First-principles data

ordered Mg₀.₂Cd₀.₈O (R3m) / MACE-MPA-0 (machine-learned potential) / lowest zone-center optical phonon frequency (negative if imaginary): 31.45 1/cm
ordered Mg₀.₅Hg₀.₅S (R3m) / PET-MAD-S 1.6 (machine-learned potential) / lowest zone-center optical phonon frequency (negative if imaginary): 47.22 1/cm